DFT results

With PBEsol, we obtain for a barium titanate(001) slab in P21/m (12.6 Å film) an ionization potential (IP) of 5.27 eV.

Calculations on an ordered Hg0.5Zn0.5Se(010) slab in Cm (10.3 Å film) with r²SCAN+rVV10 yield a computed direct band gap of 1.187 eV.

With SG4, we obtain for a Nb4NiInC2(11-20) slab in P-6m2 (7.8 Å film) an E_vac − EF of 3.51 eV.

Calculations on an As dopant on a Te site (As_Te) (next to 2 Ti and 1 Zr) in ordered Zr0.5Ti0.5Se1.5Te0.5 in Pm (1 in 4) with optB88-vdW (remark: doubtful: it includes the strain energy of another functional's geometry) yield a substitution energy E_sub of 0.89 eV.